First-principles data

formula & symmetry & theory & volume per atom [Å3/atom] \\
\hline
Sc$_6$AlAs$_2$Se$_3$ & C2/m, no. 12 & r2SCAN meta-GGA & 20.9 \\
Ag$_2$BeSiS$_4$ & I$\bar{4}$, no. 82 & r2SCAN meta-GGA & 19.1 \\
Ba2Ca2Sb2S & I4/mmm & r2SCAN+rVV10 & 34.9 \\
Y$_2$NiPd & Pmn2$_1$, no. 31 & r2SCAN meta-GGA & 21.2 \\
TlIn$_2$GaSe$_4$ & I222, no. 23 & r2SCAN+rVV10 & 26.6 \\
Hf$_2$Rh$_3$In$_2$ & R$\bar{3}$m, no. 166 & r2SCAN meta-GGA & 18.6 \\
Co$_3$SnO$_8$ & P6$_3$mc, no. 186 & r2SCAN+U & 10.5 \\
Ca2Ni2Al & Immm & r2SCAN meta-GGA & 19.6 \\